{"formula": "clean Ta(110)", "case": "reaction SiH3(NiPr2) → SiH3* + NiPr2* (dissociative adsorption), 1.23 nm² surface cell", "xc": "transition-state theory on r²SCAN+rVV10", "remark": "this method missed its lab check on barriers; a barrierless path may exist; a lower path may exist", "log10(k/s⁻¹) from the adsorbed state at 100 °C": 10.6, "log10(k/s⁻¹) from the adsorbed state at 200 °C": 11.1, "log10(k/s⁻¹) from the adsorbed state at 300 °C": 11.5, "log10(k/s⁻¹) from the adsorbed state at 400 °C": 11.7}
{"formula": "monoclinic HfO2", "case": "niobium–indium defect pair (NbHf–InHf), lowest formation energy configuration for each q", "xc": "DD-r²SCAN", "remark": "not checked against measurements", "lowest principal value of the force dipole tensor at defect charge q = 0 (positive when it dilates the crystal) [eV]": -3.3, "intermediate eigenvalue of the elastic dipole tensor in charge state 0 (positive for lattice expansion) [eV]": -1.3, "maximum eigenvalue of the elastic dipole tensor Pij for q = 0 (positive = expansive) [eV]": 0.9}
{"formula": "the gas-phase protolysis HfI4 + CH3C(O)OH → Hf(CH3C(O)O)I3 + HI", "xc": "PW6B95-D3(BJ)//ωB97X-D3(BJ)", "remark": "the same calculation in ωB97M-V missed its lab check on activation energies", "ΔH‡ (298 K, singlet path, vs. separated reactants) [kJ mol⁻¹]": -1.4}
{"formula": "α-Al2O3", "sg": "R-3c", "case": "calcium–carbon defect pair (CaAl–CO), charge 0, spin 1/2, about C1 symmetry, nucleus: O with 1 C at 1.51 Å and 3 Al at 1.86 to 2.20 Å, 1.51 Å from the atom with the most spin", "xc": "hybrid DFT (HSE06)", "remark": "this charge is never the stable one", "p-projected spin magnetization within the atom's PAW sphere [electrons]": 0.036}
{"formula": "Ga2O3 in the amorphous state", "case": "Ga atom (bonded to 5 O; 2.43 Å from the defect) at an O vacancy holding one H (charge +1; as H on metal; the missing O was bonded to 3 Ga; nearest metals Ga at 1.8 Å, Ga at 2.1 Å, Ga at 2.4 Å, Ga at 3.2 Å and Ga at 3.5 Å)", "xc": "HSE06 on r²SCAN geometries", "remark": "such values missed their lab check; a learned potential made the glass", "⁷¹Ga quadrupolar coupling constant C_Q [MHz]": 18.8}
{"formula": "C", "sg": "Fd-3m", "case": "sulfur–magnesium defect pair (SC–MgC), lowest formation energy configuration for each q", "xc": "DD-r²SCAN", "(+1/0) donor level above the valence band [eV]": 1.20, "pressure coefficient of ε(+1/0) − EV [meV/GPa]": 5, "pressure coefficient of the (+1/0) transition level relative to the conduction band, as depth below the CBM [meV/GPa]": 1}
{"formula": "the aqueous cleavage of the Ge-Si bond of GeH3-SiH3 (a cluster model of SiGe) by HF2⁻ with NH4⁺", "case": "3 further explicit waters, etchant at 1 mol/L, its parts already together, direct path with no adduct", "xc": "ωB97M-V/SMD//B3LYP-D4", "remark": "this method missed its lab check; ωB97M-V's barriers for Ge and SiGe are far above those from measured etch rates", "gas-phase electronic energy component of the Gibbs free energy of activation at 25 °C [kJ mol⁻¹]": 134.1, "implicit solvation contribution to the free energy barrier at 25 °C [kJ mol⁻¹]": -11.6, "ΔZPE‡ at 25 °C [kJ mol⁻¹]": -5.1, "thermal enthalpy term ΔH‡_therm of the Gibbs energy of activation at 25 °C [kJ mol⁻¹]": 3.7, "ΔG‡ − ΔH‡ at 25 °C (entropic term, −TΔS‡) [kJ mol⁻¹]": 40.3}
{"formula": "anatase TiO2", "sg": "I41/amd", "case": "Ni on Ti's site, net spin 1 μB at charge -1 and 2 μB at charge -2", "xc": "HISS + one-dimensional multiphonon theory with HSE06 coupling", "remark": "a lower electronic state was found; the host also self-traps holes; from an extrapolated curve; other routes probably dominate; such values missed their lab check badly, and real capture can be far faster", "direct multiphonon hole capture cross-section at room temperature, charge state -2 [cm²]": 1.7e-17}